Simulation summary

Within DFT (PBEsol), Sn2GeSi (Cm) is found to have a mean atomic volume of 21.9 Å³/atom.